Computed values

Formula; Case; Method; Remark; TS energy shift, covered minus clean surface, gas-referenced [eV]
the reaction Ru(EtCp)(dmpd)* + O* → Ru(CH3C(CH2)CHC(CH2)CH2)(EtCp)* + OH* on Ru(10-15) precovered with 5.9 O per nm²; 1.69 nm² cell, dmpd: 2,4-dimethylpentadienyl; optB88-vdW//rev-vdW-DF2; "the same calculation in rev-vdW-DF2 missed its lab check on clean surfaces' barriers; the barrier may be far too high, as the path may not begin at the reactant's lowest pose; the layer rearranges into a higher form than its reference, and a lower one may exist; the search may have missed a lower arrangement of the layer; the clean surface's cell may differ in width"; 2.07